First-principles data

1. the reaction Mo(C2H5)Br3* → Mo(C2H4)Br3* + H* on Mo(110): harmonic transition-state theory on optB88-vdW//rev-vdW-DF2 (remark: the same calculation in rev-vdW-DF2 missed its lab check on barriers) 200 °C forward rate constant, log10(k/s⁻¹) 7.1, 300 °C forward rate constant, log10(k/s⁻¹) 8.1, 400 °C forward rate constant, log10(k/s⁻¹) 8.8, log10 of the reverse rate constant in s⁻¹ at 300 °C, per site at unit coverages 1.1
2. HfCl4 adsorbed on bare α-Al2O3(0001), coverage 0.73 per nm², reacted: split into HfCl3 (on Al and O) and Cl (on Al), 1 Hf-Cl bond opened: HSE06-D3//r2SCAN+rVV10 (remark: not checked against measurements; other products may be lower) energy of reactive adsorption from the gas phase, negative for exothermic adsorption -4.83 eV
3. gaseous B(vinyl)2, name: divinylboron: ωB97M-V without VV10//ωB97X-D3(BJ) (remark: not checked against measurements) static isotropic electronic polarizability α_iso 13.4 Å^3
4. m-ZrO2, chlorine incorporated on the oxygen sublattice, charge 0, spin 1/2, on the O site with 3 Zr at a mean 2.09 Å, about C1 symmetry, nucleus: Zr with 6 O at 2.10 to 2.27 Å and 1 Cl at 2.44 Å, with the most spin: DFT-HSE06 (remark: hardly checked against measurements for such a metal; much of the isotropic part may be the PAW potential's error; the isotropic part is numerically unsure by about 3 MHz; the orbital term is left out, and may be large; the isotropic part lacks core polarization) smallest-magnitude principal value of the ⁹¹Zr hyperfine tensor 38.9 MHz, ⁹¹Zr principal hyperfine coupling constant of intermediate magnitude 60.4 MHz, ⁹¹Zr principal hyperfine coupling constant of largest magnitude 80.8 MHz
5. an O vacancy in amorphous In-Ga-Zn oxide (In:Ga:Zn = 1:2:1), mean over samples: HISS (remark: a learned potential made the glass; not checked against measurements) activation energy for long-range migration out of the deepest trap site, charge +2 1.69 eV
6. NH3-facilitated splitting of the Si–N linkage of Si(OH)3-NHSiH3 (a molecular model of silicon nitride) by water in aqueous media, microsolvated by 3 extra waters, 1 mol/L etchant, associative route: ωB97M-V/C-PCM//B3LYP-D4 (remark: this method missed its lab check; ωB97M-V's Si-N barriers are far below those from measured etch rates) effective activation Gibbs energy at 25 °C (maximum rise above the lowest preceding minimum, reactants included) 68.6 kJ mol⁻¹, log10 of the Eyring rate constant per bond (s⁻¹) at 25 °C and 1 M etchant 0.8
7. amorphous In-Zn oxide (In:Zn = 1:3), In atom (bonded to 5 O at 2.07 to 2.17 Å), defect-free, quenched sample 2: HSE06 on r2SCAN geometries (remark: such values missed their lab check, which had only other elements; a learned potential made the glass) ¹¹⁵In NQCC (C_Q) -150 MHz
8. the reaction Al(acac)I* → Al(acac)* + I* on Al/Ni-terminated NiAl(110), acac: acetylacetonate: RPBE//rev-vdW-DF2 (remark: the saddle has no imaginary mode on a rigid slab; an earlier saddle may be higher) transition-state energy relative to the adsorbed reactant 0.09 eV
9. (001) surface of SnF4, ligand transfer F* + Al(CH3)3 → CH3* + AlF(CH3)2, which hands CH3 to a top Sn atom (originally bonded to 6 F), 1.65 nm² surface cell: r2SCAN+rVV10 Bader charge of the reacting Sn atom in the activated complex 2.83 e, Bader charge of the reacting F atom in the activated complex -0.78 e, Bader charge of the reacting Al atom in the activated complex 2.41 e, Bader charge of the reacting C atom in the activated complex -0.71 e
10. amorphous GaF3, reaction Ga* + 3 F* + Sn(acac)2(g) → Ga vacancy + GaF2(acac)(g) + SnF(acac)(g) at a top Ga atom (originally bonded to 5 F), 1.39 nm² surface cell: rev-vdW-DF2//r2SCAN+rVV10 (remark: r2SCAN+rVV10 missed its lab check on which materials etch; one site of one small amorphous model) ΔE_overall per atom removed 1.28 eV
11. amorphous indium gallium zinc oxide with an atomic ratio of In:Ga:Zn = 2:1:1, O atom (bonded to 2 In, 1 Ga and 1 Zn; to 2 In and 1 Ga without the defect; 2.40 Å from the defect) at interstitial H (charge -1; as H on metal; nearest metals Ga at 1.8 Å, In at 2.0 Å, Zn at 2.5 Å, In at 3.1 Å and Ga at 3.2 Å): HSE06 on r2SCAN geometries (remark: such values missed their lab check; a learned potential made the glass; usually not the lowest form at this charge) NQCC C_Q for ¹⁷O -3.09 MHz
12. amorphous indium gallium zinc oxide with an atomic ratio of In:Ga:Zn = 4:1:1, O atom (bonded to 1 In and 2 Zn; 2.62 Å from the defect) at interstitial H (charge -1; as a hydroxyl; nearest metals Zn at 2.2 Å, In at 2.4 Å, In at 2.6 Å, Ga at 2.7 Å and Zn at 3.2 Å): DFT-r2SCAN (remark: such values missed their lab check; a learned potential made the glass; the structure isn't a minimum in HSE06; metals trap two of the electrons, and in HSE06 such forms are almost never as stable as charge +1; includes a lasting rearrangement of the glass) NQCC C_Q for ¹⁷O 4.70 MHz, electric field gradient asymmetry parameter 0.84
13. gas-phase ion-pair formation e⁻ + TaCl(OMe) → TaCl⁻ + OCH3⁺ (rearranged) + e⁻: ωB97M-V//ωB97X-D3(BJ) (remark: not checked against measurements; a ground state's spin is unsure; spin-contaminated) minimum energy thermochemically required for the reaction at 0 K 11.41 eV
14. CH3C(CH2)CH3 adsorbed at the Al-terminated γ-TiAl(110) surface: optB88-vdW//rev-vdW-DF2 (remark: the same calculation in rev-vdW-DF2 missed its lab check on binding energies) harmonic Gibbs free energy of adsorption at 10 Pa and 200 °C 0.59 eV, harmonic Gibbs free energy of adsorption at 10 Pa and 300 °C 0.82 eV, harmonic Gibbs free energy of adsorption at 10 Pa and 400 °C 1.04 eV
15. melt-quenched TaN film of about 10 Å thickness between two fcc Cu(111) crystals, mean of 3 small samples, listed from the bottom up, close-packed rows parallel, the two leads aligned: DFT-r2SCAN (remark: this method missed its lab check; a learned potential made the glass) rigid W_sep at the weakest rigid cut 2.41 J/m², relaxed work of separation at the weakest unrelaxed cut 1.75 J/m²
16. gas-phase protolysis Rh(acac)3 + HI → Rh(acac)2I + Hacac, Hacac: acetylacetone (enol), acac: acetylacetonate: ωB97X-D3(BJ) Rh–O bond distance (reacting bond, first reactant) 2.00 Å, Mayer bond order of the reacting Rh-O bond in the first reactant 1.11, Hirshfeld stockholder charge of the first reactant's rhodium atom 0.56 e, length of the reacting H–I bond in the second reactant 1.61 Å, Mayer bond order of the reacting H-I bond in the second reactant 0.99
17. 3C-SiC (F-43m), sulfur incorporated on the carbon sublattice, charge +2, defect conc. 1E20 cm-3, w/o free-carrier scattering: r2SCAN + T-matrix and Boltzmann transport (remark: this method missed its lab check on dopants that give free carriers; the defect's scattering is probably a little low; may not be converged in the phonon mesh) kL (T = 300 K, boundary scattering length 20 nm) 31.0 W/(m K), kL (T = 300 K, boundary scattering length 100 nm) 73.4 W/(m K), kL (T = 300 K, boundary scattering length 1000 nm) 151 W/(m K)
18. amorphous InGaZnO4 quenched at 3 K/ps, In atom (with a share of the trapped electrons; neighbours O at 2.08, 2.22 and 2.28 Å; nearest metal Zn at 2.75 Å; 3.24 Å from the defect) at interstitial H (charge -1; as a hydroxyl; nearest metals Zn at 2.5 Å, Zn at 2.6 Å, Ga at 2.7 Å, Zn at 2.8 Å and Ga at 3.2 Å): HSE06 ΔSCF on r2SCAN geometries (remark: not checked against measurements; a learned potential made the glass; metals trap two of the electrons, and in HSE06 such forms are almost never as stable as charge +1; includes a lasting rearrangement of the glass; without the cell's charged background, about 0.2 eV higher per unit of positive charge) In 3d binding energy relative to the average for indium in the defect-free film -0.25 eV
19. 2H-MoS2 (P6_3/mmc), barium incorporated on the molybdenum sublattice, Δμi = 0 for all elements, relative to the elemental phases: DFT-HSE06 (remark: not converged with the cell's size; a hybrid suits this metal reservoir poorly; not checked against measurements) formation energy (EF = Eg/2) 5.64 eV, q minimizing the formation energy E_f(q) at EF = Eg/2 above the VBM -1 e, E_f(q = 0, EF = E_VBM) 6.20 eV, E_f(q = -1, EF = E_VBM) 6.37 eV, E_f(q = -2, EF = E_VBM) 7.57 eV
20. a-Si3N4 surface bearing 4.3 NH2 groups and 4.3 NH groups per nm², reaction N-H* + Ge2H6 → N-GeH2(GeH3)* + H2, 1.16 nm² supercell: optB88-vdW//r2SCAN+rVV10 (remark: r2SCAN+rVV10 missed its lab check on barriers; its edge-sharing tetrahedra may be unusually reactive; one patch of a glass that a learned potential made; the slab has a lower form) transition-state energy relative to the adsorbed state 1.85 eV, transition-state energy referenced to the reactants at infinite separation 1.29 eV
21. gas-phase DEA channel GeH3(OH) + e⁻ → GeH3⁻ + OH: CCSD(T)//ωB97X-D3(BJ) (remark: not checked against measurements) minimum energy thermochemically required for the reaction at 0 K 2.66 eV
22. gas-phase dissociative electron attachment e⁻ + SiH2Me2 → SiHMe2⁻ + H: CCSD(T)//ωB97X-D3(BJ) (remark: not checked against measurements) minimum energy thermochemically required for the reaction at 0 K 3.00 eV
23. La-doped layered hexagonal GaN (33.3% of cation sites, layers held flat), lattice-matched in plane to wurtzite (0001), biaxially strained by +3%, one SQS supercell (Ga32La16N48): DFT-r2SCAN (remark: not checked against measurements) energy referenced to the wurtzite film 255.1 meV per formula unit
24. atomic O adsorbed on dried amorphous SiO2, with strained, exposed Si and 1.4 free OH per nm², surface coverage 0.69 /nm²: r2SCAN+rVV10 (remark: one small patch, and a learned potential made the glass; the surface is metastable, as it has a lower form; a bond of the surface opens) minimum O-Si distance between adsorbate O and surface Si 1.67 Å, shortest bond from adsorbate O to surface O 1.49 Å